With r2SCAN ΔSCF, we obtain for a complex of F replacing O and a vacant Hf site in zircon-type HfSiO4 (charge -1, atom: F with 1 Si at 1.62 Å and 1 Hf at 2.43 Å, part of the defect) (remark: such values missed their lab check, which had only other elements) a core-level F 1s binding-energy shift (relative to F on O's site at charge +1) of -1.79 eV, an initial-state part of the F 1s shift (relative to F on O's site at charge +1) of -1.89 eV and a final-state (screening) part of the F 1s shift (relative to F on O's site at charge +1) of 0.10 eV.
Calculations on a complex of F replacing O and La replacing Hf in ordered Hf0.5Zr0.5O2 (space group Pc, #7) (polar orthorhombic phase, Hf and Zr in alternate (001) planes, charge -2, on the O site with 2 Zr at 2.04 to 2.16 Å and 1 Hf at 2.13 Å, atom: F with 2 Zr at 2.17 Å, 1 La at 2.47 Å and 5 O at 2.57 to 2.77 Å, part of the defect) with r2SCAN ΔSCF (remark: such values missed their lab check, which had only other elements) yield a core-level F 1s binding-energy shift (relative to F on O's site at charge +1) of -0.71 eV, an initial-state part of the F 1s shift (relative to F on O's site at charge +1) of -0.66 eV and a final-state (screening) part of the F 1s shift (relative to F on O's site at charge +1) of -0.05 eV.
Calculations on an F atom (bonded to Ge of the surface) of reacted XeF2 (split into Xe (with no bond to the surface) and 2 × F (on Ge)) on OH- and H-passivated Ge(100)-2×1 (one of each per dimer, OH lining one side of the row and H the other) (areal coverage of 0.78 per square nanometer) with HSE06 ΔSCF on r2SCAN+rVV10 geometries (remark: not checked against measurements; other products may be lower) yield a core-level F 1s binding-energy shift (relative to F bonded to Xe in gaseous XeF2) of -1.95 eV.
With r2SCAN ΔSCF on r2SCAN+rVV10 geometries, we obtain for an F atom (in a molecule with no bond to the surface; bonded to C; one of 6 alike) of intact adsorbed hexafluoroacetylacetone (enol) on am-SiO2 with a surface concentration of 4.1 Si-CH3 moieties per nm² (areal coverage of 0.69 per square nanometer) (remark: not checked against measurements; one small patch, and a learned potential made the glass; at best metastable, as a reacted form is lower) a core-level F 1s binding-energy shift (relative to F bonded to C in gaseous Hhfac, a mean over 6 such atoms) of -1.14 eV, an initial-state part of the F 1s shift (relative to F bonded to C in gaseous Hhfac, a mean over 6 such atoms) of -0.40 eV and a final-state (screening) part of the F 1s shift (relative to F bonded to C in gaseous Hhfac, a mean over 6 such atoms) of -0.74 eV.
Calculations on a complex of F replacing O and a vacant O site in cubic Sc2O3 (space group Ia-3, #206) (charge +1, atom: F with 4 Sc at 2.18 to 2.30 Å and 5 O at 2.69 to 2.75 Å, part of the defect) with HSE06 ΔSCF on r2SCAN geometries (remark: such values missed their lab check, which had only other elements) yield a core-level F 1s binding-energy shift (relative to F on O's site at charge +1) of -0.12 eV.
Calculations on an F atom (bonded to Si of the surface; one of 3 alike) of reacted NF3 (split into N (on N) and 3 × F (on Si)) on bare β-Si3N4(0001) (coverage 0.67 per nm²) with r2SCAN ΔSCF on r2SCAN+rVV10 geometries (remark: not checked against measurements; the surface is metastable, as it has a lower form; other products may be lower) yield a core-level F 1s binding-energy shift (relative to F bonded to N in gaseous NF3) of -3.29 eV, an initial-state part of the F 1s shift (relative to F bonded to N in gaseous NF3) of -2.14 eV and a final-state (screening) part of the F 1s shift (relative to F bonded to N in gaseous NF3) of -1.15 eV.
With r2SCAN ΔSCF on r2SCAN+rVV10 geometries, we obtain for an F atom (bonded to Mo; F-Mo 1.86 Å) of intact adsorbed MoF6 on hydroxylated β-Ga2O3(010) at a terminal OH coverage of 5.8 nm⁻² and a bridging OH coverage of 5.8 nm⁻² (areal coverage of 0.73 per square nanometer) (remark: not checked against measurements; at best metastable, as a reacted form is lower; a bond of the surface opens; less sure, as electrons probably drifted into a level that the hole pulls down) a core-level F 1s binding-energy shift (relative to F bonded to Mo in gaseous MoF6) of -3.12 eV and a final-state (screening) part of the F 1s shift (relative to F bonded to Mo in gaseous MoF6) of -1.54 eV.
With r2SCAN ΔSCF on r2SCAN+rVV10 geometries, we obtain for an F atom (bonded to Mo, and to Hf of the surface; one of 2 alike) of intact adsorbed MoF6 on clean m-HfO2(001) (areal coverage of 0.95 per square nanometer) (remark: not checked against measurements; the surface is metastable, as it has a lower form; partly dissociated, with a bond stretched by over 18%; at best metastable, as a reacted form is lower; a bond of the surface opens) a core-level F 1s binding-energy shift (relative to F bonded to Mo in gaseous MoF6) of -2.21 eV, an initial-state part of the F 1s shift (relative to F bonded to Mo in gaseous MoF6) of -1.04 eV and a final-state (screening) part of the F 1s shift (relative to F bonded to Mo in gaseous MoF6) of -1.17 eV.
With r2SCAN ΔSCF on r2SCAN+rVV10 geometries, we obtain for an F atom (bonded to 3 Co of the surface) of the adsorbed product of the step WF6 → WF5* + F* on bare Co(0001) (coverage 1.19 per nm²) (remark: not checked against measurements; the product may have lower forms) a core-level F 1s binding-energy shift (relative to F bonded to W in gaseous WF6, after adding the adsorbate-free surface's work function) of -4.60 eV, an initial-state part of the F 1s shift (relative to F bonded to W in gaseous WF6, after adding the adsorbate-free surface's work function) of -1.41 eV and a final-state (screening) part of the F 1s shift (relative to F bonded to W in gaseous WF6, after adding the adsorbate-free surface's work function) of -3.19 eV.
Calculations on a complex of Mg replacing Si and a F interstitial defect in 4H-SiC (4H polytype, charge -1, on the Si site with 4 C at 1.88 to 1.89 Å, atom: F with 1 C at 1.44 Å and 1 Mg at 1.77 Å, part of the defect) with PBEsol ΔSCF on r2SCAN geometries (remark: such values missed their lab check, which had only other elements) yield a core-level F 1s binding-energy shift (relative to F on C's site at charge +1) of -1.22 eV.
Calculations on an F atom (in F4W; bonded to W; one of 2 alike) of the adsorbed product of the step WF5* → WF4* + F* (earlier: WF6 dissociates at its bond to F) on clean m-ZrO2(-111) (areal coverage of 0.75 per square nanometer) with PBEsol ΔSCF on r2SCAN+rVV10 geometries (remark: not checked against measurements; the product may have lower forms) yield a core-level F 1s binding-energy shift (relative to F bonded to W in gaseous WF6) of -2.70 eV.
Calculations on an F atom (bonded to Si; one of 2 alike) of intact adsorbed SiF4 on pristine GaN(10-10) (areal coverage of 1.01 per square nanometer) with HSE06 ΔSCF on r2SCAN+rVV10 geometries (remark: not checked against measurements; partly dissociated, with a bond stretched by over 18%) yield a core-level F 1s binding-energy shift (relative to F bonded to Si in gaseous SiF4) of -3.14 eV.
Calculations on an F atom (bonded to Cl) of intact adsorbed ClF3 on bare MgO(100) (coverage 0.71 per nm²) with r2SCAN ΔSCF on r2SCAN+rVV10 geometries (remark: not checked against measurements; at best metastable, as a reacted form is lower; less sure, as electrons probably drifted into a level that the hole pulls down) yield a core-level F 1s binding-energy shift (relative to F bonded to Cl in gaseous ClF3, 1.61 Å from its heavy neighbour) of -6.35 eV and a final-state (screening) part of the F 1s shift (relative to F bonded to Cl in gaseous ClF3, 1.61 Å from its heavy neighbour) of -2.40 eV.
With HSE06 ΔSCF on r2SCAN+rVV10 geometries, we obtain for an F atom (bonded to Si, and to Ti of the surface; one of 2 alike) of intact adsorbed SiF4 on bare anatase-phase TiO2 (101) substrate (areal coverage of 0.86 per square nanometer) (remark: not checked against measurements; at best metastable, as a reacted form is lower) a core-level F 1s binding-energy shift (relative to F bonded to Si in gaseous SiF4) of -3.19 eV.
Calculations on an F atom (in F2S; bonded to S; F-S 1.63 Å) of reacted SF4 (split into F2S (on Ni) and 2 × F (on Si)) on clean (010)-oriented NiSi surface (Pnma convention, b shorter than a and c) (areal coverage of 0.89 per square nanometer) with r2SCAN ΔSCF on r2SCAN+rVV10 geometries (remark: not checked against measurements; the thin slab distorts; the surface is metastable, as it has a lower form; other products may be lower) yield a core-level F 1s binding-energy shift (relative to F bonded to S in gaseous SF4, a mean over 4 such atoms, after adding the adsorbate-free surface's work function) of -4.36 eV, an initial-state part of the F 1s shift (relative to F bonded to S in gaseous SF4, a mean over 4 such atoms, after adding the adsorbate-free surface's work function) of -0.88 eV and a final-state (screening) part of the F 1s shift (relative to F bonded to S in gaseous SF4, a mean over 4 such atoms, after adding the adsorbate-free surface's work function) of -3.48 eV.
Calculations on an F atom (bonded to C; one of 6 alike) of intact adsorbed hexafluoroacetylacetone (enol) on half-monolayer (2×1) phase of O in triply coordinated sites on Mo(110) (areal coverage of 0.89 per square nanometer) with RPBE ΔSCF on r2SCAN+rVV10 geometries (remark: not checked against measurements; at best metastable, as a reacted form is lower) yield a core-level F 1s binding-energy shift (relative to F bonded to C in gaseous Hhfac, a mean over 6 such atoms, after adding the adsorbate-free surface's work function) of -1.97 eV.